We ran r2SCAN+SOC on Nb4Pd3PtGe4 [Pm] and found that its volume is 15.9 Å³/atom. When a (110)-oriented surface of ordered SnSe0.25Te0.75 [P2/c, no. 13] (11.1 Å thick film) is calculated with rev-vdW-DF2, the ionization potential is 4.29 eV. We ran SevenNet-l3i5 (machine-learned potential) on HfNb7C6Si2 [P3m1, no. 156] and found that its shear modulus (Hill average) is 106.5 GPa, its Young's modulus (Hill average) is 272.5 GPa, its elastic constant C11 is 350.6 GPa, its elastic constant C12 is 139.9 GPa, its elastic constant C13 is 151.6 GPa and its elastic constant C33 is 272.5 GPa. We ran r2SCAN+rVV10 on a neutral O interstitial in NbFeB4 [P6/mmm] (24-atom cell) and found that its density of states within about 0.4 eV of the Fermi level is 0.328 states/eV per atom. When a (010) thin film of MgSc3Zn (~10 Å thick ({001} of the parent tetragonal lattice)) is calculated with GGA-PBEsol, the density of states within about 0.2 eV of the Fermi level is 1.354 states/eV per atom. When a (110)-oriented surface of PbSn2SSe2 [I4/mmm, no. 139] (5.9 Å thick film) is calculated with GGA-PBEsol, the mean distance to the nearest neighbour is 2.676 Å, the distance between the film's outermost nuclei is 2.867 Å and the shortest distance between two atoms is 2.663 Å. We ran PET-OMAD-S (machine-learned potential) on InGaAl4As6 [Cm] and found that its bulk modulus is 64 GPa. When a (101)-oriented surface of AuGaSe2 [P42/m, no. 84] (8.8 Å thick film) is calculated with EV93, the calculated band gap is 2.26 eV. We ran GGA-PBEsol on a (100)-oriented surface of NdZnAsO [P4/nmm, no. 129] (8.0 Å thick film) and found that its mean distance to the nearest neighbour is 2.325 Å, its distance between the film's outermost nuclei is 6.196 Å and its shortest distance between two atoms is 2.161 Å. We ran MACE-MPA-0 (machine-learned potential) on Ca6AgGa5 [Cmmm] (remark: without LO-TO splitting) and found that its highest zone-center phonon is 178 cm-1. We ran r2SCAN+SOC on a neutral Ba vacancy (site 3 of 3) in Ba3LaS4 [P2/c] (32-atom cell, from the pure elements) (remark: doubtful: it includes the strain energy of another functional's geometry) and found that its formation energy is 2.68 eV. When As_Si (site 2 of 2) in palladium silicide [P31m, no. 157] (substitution level 1/9) is calculated with r2SCAN+SOC (remark: doubtful: it includes the strain energy of another functional's geometry), the substitution energy is 0.62 eV. We ran HSE on a (100) thin film of CaMg2Cu4 (film thickness ~13 Å, plane indexed on the ordered lattice, Co replacing the outermost Cu atoms) and found that its magnetic moment is 0.26 μB/atom. We ran r²SCAN on the (11-20) surface of Co3Zn [R-3m] (3.8 Å film) and found that its magnetic moment is 1.42 μB/atom. When SrAg3Ga2 [P-1, no. 2] is calculated with SOGGA, the density of states within about 0.4 eV of the Fermi level is 0.442 states/eV per atom. We ran r2SCAN+SOC on Cl substituting for C (next to 4 Hf, 1 Nb and 1 Ta) in Hf2TaNbC4 [I4/mmm] (1 in 16) and found that its substitution energy is 2.12 eV. When FePt2Au3 [Cm, no. 8] is calculated with PBEsol+DMFT, the calculated band gap is 0.00 eV. When a (10-10)-oriented surface of TiNbSi [P-62m, no. 189] (5.9 Å thick film) is calculated with r2SCAN+D3(BJ), the density of states within about 0.2 eV of the Fermi level is 1.089 states/eV per atom. When Pt2Pd [I4/mmm, no. 139] is calculated with r2SCAN+D3(BJ)-ATM, the volume is 15.0 Å³/atom. When the (10-11) surface of Pt2Sn3 [R-3c] (11.1 Å film) is calculated with HSE (remark: doubtful: it includes the strain energy of another functional's geometry), the surface energy is 1.05 J/m2. When a neutral Ge-on-Pt antisite in Ca2Pt2Ge [Fdd2] (30-atom cell, from the pure elements) is calculated with GGA-PBEsol, the formation energy is 1.26 eV. When Ge_Al (site 3 of 3) in Ba2Ag3Al4Sn [C222, no. 21] (substitution level 1/12) is calculated with HSE (remark: doubtful), the substitution energy is -0.26 eV. We ran HSE on Ca2PtAl3 [R-3m, no. 166] and found that its elastic constant C33 is 166.2 GPa, its elastic constant C44 is 54.73 GPa and its Poisson's ratio (Hill average) is 0.218. When Ge3Sn3Si2 [Cm] is calculated with r²SCAN, the formation energy is 0.07 eV/atom.